First-principles data

amorphous InGaZnO4 (a-InGaZnO4), O atom (bonded to 3 In and 1 Ga; 3.43 Å from the defect) at interstitial H (charge -1; as a hydroxyl; nearest metals Ga at 2.2 Å, Ga at 2.5 Å, Ga at 2.7 Å, Zn at 2.8 Å and In at 3.0 Å) by HSE06 on r2SCAN geometries (remark: such values missed their lab check; a learned potential made the glass; metals trap two of the electrons, and in HSE06 such forms are almost never as stable as charge +1; includes a lasting rearrangement of the glass) => ¹⁷O quadrupolar coupling constant C_Q -2.69 MHz